## (101) surface of α-cristobalite SiO2 at a coverage of 4.9 OCH3 nm⁻², reaction OMe* + aniline → NHPh* + MeOH, in-plane cell area 1.63 nm², pressure of the gas 10 Pa
transition-state theory on HSE06-D3(BJ)//r2SCAN+rVV10 results
remark: r2SCAN+rVV10 missed its lab check on sticking probabilities
Arrhenius activation energy for reaction from the adsorbed state (250 °C): 1.95 eV
log10 of the forward rate constant from the adsorbed state (s⁻¹) at 250 °C: -8.3
base-10 logarithm of the reverse rate coefficient in s⁻¹ at 250 °C: -3.3
log10 of the reaction probability per impingement at T = 250 °C: -20.0

## bare Ru(0001), reaction HfCp(NMe2)3 → C11H22HfN3* + H* (by C-H scission; HfCp(NMe2)3 = (cyclopentadienyl)tris(dimethylamido)hafnium) at a full inhibitor layer of (dimethylamino)trimethylsilane (bound by SiMe3(NMe2) → SiC5H14N* + ½ H2; 1.9 per nm²), less one molecule per cell,, 1.57 nm² cell, gas at 10 Pa
transition-state theory on optB88-vdW//r2SCAN+rVV10 results
remark: not checked against measurements; with estimated vibrations
Arrhenius activation energy for reaction from the adsorbed state (250 °C): 0.50 eV
log10 of the forward rate constant from the adsorbed state (s⁻¹) at 250 °C: 8.3
base-10 logarithm of the reverse rate coefficient in s⁻¹ at 250 °C: 5.2
log10 of the reaction probability per impingement at T = 250 °C: 0.0

## β-Si3N4(0001) with mixed OH/NH termination (6.0 and 6.0 groups per nm², respectively), reaction Mo(CO)6 → Mo(CO)5* + CO, in-plane cell area 1.50 nm², pressure of the gas 10 Pa
transition-state theory on ωB97M-V//r2SCAN+rVV10 results
remark: r2SCAN+rVV10 missed its lab check on sticking probabilities; the slab has a lower form
Arrhenius activation energy for reaction from the adsorbed state (250 °C): 1.48 eV
log10 of the forward rate constant from the adsorbed state (s⁻¹) at 250 °C: -1.0
base-10 logarithm of the reverse rate coefficient in s⁻¹ at 250 °C: 7.0
log10 of the reaction probability per impingement at T = 250 °C: -12.5

## amorphous Al2O3 film surface with an areal OH density of 7.2/nm², reaction Mo(CO)6 → Mo(CO)5* + CO at a full inhibitor layer of 1,3-dimethylimidazol-2-ylidene (bound by IMe → IMe*; 0.9 per nm²), in-plane cell area 1.11 nm², pressure of the gas 10 Pa
transition-state theory on ωB97M-V//r2SCAN+rVV10 results
remark: not checked against measurements; one patch of a glass that a learned potential made; the slab has a lower form; with estimated vibrations
Arrhenius activation energy for reaction from the adsorbed state (250 °C): 1.10 eV
log10 of the forward rate constant from the adsorbed state (s⁻¹) at 250 °C: 2.0
base-10 logarithm of the reverse rate coefficient in s⁻¹ at 250 °C: 6.1
log10 of the reaction probability per impingement at T = 250 °C: -6.9

## bare Cu(111) surface, reaction HfI4 → HfI3* + I* at a full inhibitor layer of 3-hexyne (bound by hexyne → C6H9* + ½ H2; 2.7 per nm²), less one molecule per cell,, in-plane cell area 1.48 nm², pressure of the gas 10 Pa
transition-state theory on r2SCAN+rVV10 results
remark: not checked against measurements; the inhibitors move aside, over an unknown barrier; with estimated vibrations
Arrhenius activation energy for reaction from the adsorbed state (250 °C): 0.13 eV
log10(A / s⁻¹) for the reaction from the adsorbed state at 250 °C: 13.1
log10 of the forward rate constant from the adsorbed state (s⁻¹) at 250 °C: 11.9
base-10 logarithm of the reverse rate coefficient in s⁻¹ at 250 °C: 7.8
log10 of the reaction probability per impingement at T = 250 °C: 0.0

## bare W(110) surface, reaction [C5H7O2]* + HfI4 → I* + [C5H7O2]HfI3* at a full inhibitor layer of acetylacetone (enol) (bound by Hacac → C5H7O2* + ½ H2; 2.7 per nm²), in-plane cell area 1.48 nm², pressure of the gas 10 Pa
transition-state theory on rev-vdW-DF2//r2SCAN+rVV10 results
remark: not checked against measurements; with estimated vibrations
Arrhenius activation energy for reaction from the adsorbed state (250 °C): 1.55 eV
log10 of the forward rate constant from the adsorbed state (s⁻¹) at 250 °C: -2.8
base-10 logarithm of the reverse rate coefficient in s⁻¹ at 250 °C: 0.4
log10(r_fwd / s⁻¹) per site at 250 °C, reverse reaction neglected: -13.2

## pristine TiN(100), reaction MoCl5 → MoCl4* + Cl* at a full inhibitor layer of butylphosphonic acid (bound by BuPO3H2 → PC4H10O3* + ½ H2; 5.6 per nm²), in-plane cell area 1.78 nm², pressure of the gas 10 Pa
transition-state theory on optB88-vdW//r2SCAN+rVV10 results
remark: not checked against measurements; a surface atom is drawn up, over an unknown barrier; from a constrained structure, not a true saddle; the adsorbed precursor is ionized, so this holds only at about one per cell; with estimated vibrations
Arrhenius activation energy for reaction from the adsorbed state (400 °C): 6.07 eV
log10 of the forward rate constant from the adsorbed state (s⁻¹) at 400 °C: -34.7

## amorphous TiO2 film surface with an areal OH density of 4.1/nm², reaction O-H* + HfCl4 → O-HfCl3* + HCl at a full inhibitor layer of acetylacetone (enol) (bound by Hacac + OH* → C5H7O2* + H2O; 2.0 per nm²), in-plane cell area 1.46 nm², pressure of the gas 10 Pa
transition-state theory on optB88-vdW//r2SCAN+rVV10 results
remark: not checked against measurements; one patch of a glass that a learned potential made; with estimated vibrations
Arrhenius activation energy for reaction from the adsorbed state (250 °C): 0.70 eV
log10 of the forward rate constant from the adsorbed state (s⁻¹) at 250 °C: 6.4
base-10 logarithm of the reverse rate coefficient in s⁻¹ at 250 °C: 8.8
Arrhenius-form activation energy for release of the gaseous product from the surface at 250 °C: 0.46 eV
log10 of the desorption rate constant of the gaseous product in s⁻¹ at 250 °C: 11.4
log10 of the reaction probability per impingement at T = 250 °C: 0.0